DFT results

When a free-standing (-111) film of 6 cation layers cut from monoclinic (P21/c) ZrO2 (with 2 H2O taken up on each face, doped with 1 Sr for Zr and 1 O vacancy per 44 Å² cell, dopants in the middle layers) is calculated with LDA on r2SCAN+rVV10 geometries (remark: not checked against measurements; sensitive to the arrangement of H), the magnitude of the change in the vacuum-level step ΔE_vac due to doping is 0.05 eV. When a free-standing (-111) slab of monoclinic (P21/c) HfO₂ with 6 cation layers (with 2 H2O taken up on each face, doped with 1 Si for Hf per 44 Å² cell, dopants in the middle layers) is calculated with LDA on r2SCAN+rVV10 geometries (remark: not checked against measurements; sensitive to the arrangement of H), the magnitude of the change in the vacuum-level step ΔE_vac due to doping is 0.05 eV.